| crystal | space group | case | method | remark | result |
|---|---|---|---|---|---|
| TiZrN2 | #123 | +1.2% biaxial strain in the (001) plane | PW91 | - | density of states within about 0.2 eV of the Fermi level 0.437 states/eV per atom; mean Fermi velocity 7.035 10⁵ m/s |
| CuVI2F | #10 | - | LDA | - | density of states within about 0.2 eV of the Fermi level 0.711 states/eV per atom; spin polarisation near the Fermi level 90.89 %; largest spin moment on one atom 2.513 μB |
| W2O5 | #65 | - | optB88-vdW | - | density of states within about 0.2 eV of the Fermi level 0.259 states/eV per atom |
| CoNiNa2As2 | #115 | -2.25% biaxial strain in the (110) plane, other dimensions held | PBE | - | density of states within about 0.2 eV of the Fermi level 0.673 states/eV per atom; spin polarisation near the Fermi level -2.11 %; largest spin moment on one atom 1.050 μB; energy relative to the unstrained cell 7.094 meV/atom; mean in-plane stress, positive in tension -2.816 GPa |
| B2 PdAl | Pm-3m | - | PBEsol | doubtful: the run may have ended in a false, metastable or unconverged electronic or spin state | density of states within about 0.2 eV of the Fermi level 0.474 states/eV per atom; mean Fermi velocity 5.848 10⁵ m/s |
| CrN | #187 | - | WC | - | density of states within about 0.2 eV of the Fermi level 0.657 states/eV per atom; mean Fermi velocity 3.526 10⁵ m/s |
| NiLiO2 | #12 | at 10 GPa | LAK | - | density of states within about 0.2 eV of the Fermi level 0.526 states/eV per atom; mean Fermi velocity 1.835 10⁵ m/s; spin polarisation near the Fermi level 100 %; largest spin moment on one atom 0.965 μB |
| HfWSbP | Imm2 | -1.2% biaxial strain in the (001) plane | PBE | - | density of states within about 0.2 eV of the Fermi level 0.165 states/eV per atom; energy relative to the unstrained cell 4.662 meV/atom; mean in-plane stress, positive in tension -3.372 GPa |